DFT results

BeCdSn2As4 (I-4), Ni_Sn defect, Wyck. 2d, x/a = 0, y/b = 0.5, z/c = 0.75 by r2SCAN+rVV10 with HSE06 band edges => ZPL (e⁻ capture at q = 0) 0.42 eV, relaxation energy for electron capture in charge state 0 0.14 eV, mean energy of the phonons coupled to electron capture by a center of charge 0 23 meV, Huang–Rhys factor (lower bound) for electron capture in the 0 charge state 6.2, classical nonradiative multiphonon (NMP) barrier for electron capture in charge state 0 0.13 eV, PL peak position for radiative electron capture by the 0 charge state 0.28 eV
ZnAs2 (P21/c), (001) surface, ending in ZnAs over ZnAs and 2 As by DFT (r2SCAN) => surface formation energy 0.59 J/m²
ordered AgGa0.5Al0.5Se2 (I-4), F_Se defect, in the growth environment that most promotes this defect by r2SCAN+rVV10 with HSE06 band edges => formation energy (E_F = E_g/2) 2.12 eV
Sr5Sb3F(112) (I4/mcm), terminated by half a plane of Sr2F2 over Sr, from the bulk band edges by r2SCAN+rVV10 => EA 1.55 eV